| Compound | System | Method | Remark | Result |
|---|---|---|---|---|
| gas-phase dissociative ionization e⁻ + RhCp(OH2) → Rh(OH2)⁺ + Cp + 2 e⁻ | - | r2SCAN-D4//ωB97X-D3(BJ) | not checked against measurements; a structure keeps a stray imaginary mode | thermodynamic threshold (T = 0 K) 9.89 eV |
| amorphous InGaZnO4 with 6.9 OH/nm² | reaction Ru(tmm)(CO)3 → Ru(tmm)(CO)2* + CO (Ru(tmm)(CO)3 = tricarbonyl(trimethylenemethane)ruthenium) at a full inhibitor layer of (dimethylamino)trimethylsilane (bound by SiMe3(NMe2) + H* → SiC3H9* + C2H7N; 3.4 per nm²), supercell area of 1.16 nm² | optB88-vdW//r2SCAN+rVV10 | not checked against measurements; a structure isn't fully relaxed; from a constrained structure, not a true saddle; one patch of a glass that a learned potential made; the slab has a lower form | apparent activation energy relative to the separated reactants 3.30 eV; activation energy Ea referenced to the adsorbed state 3.86 eV; transition-state energy difference between the inhibited and uninhibited surfaces (inhibited − uninhibited, each at its best site) 2.74 eV |
| gaseous SnCl4(PMe3) | name: tetrachloro(trimethylphosphine)tin | PBE0-D3(BJ)//ωB97X-D3(BJ) | not checked against measurements | vertical ionisation energy (VIE) 9.41 eV; adiabatic ionisation potential (AIP) for forming the cation as weakly bound fragments 8.19 eV; EA_v 0.81 eV; adiabatic electron affinity Eea 1.93 eV; vertical electron detachment energy of the anion 3.30 eV |
| perovskite-structured CdSnO3 | Pnma structure fully optimized at 0 GPa, pseudocubic axes chosen so that a ≤ b ≤ c | PBEsol | not checked against measurements | average bond angle at anions shared by neighboring octahedra 142.3 degrees; max. cell-angle deviation from 90° 1.2 degrees |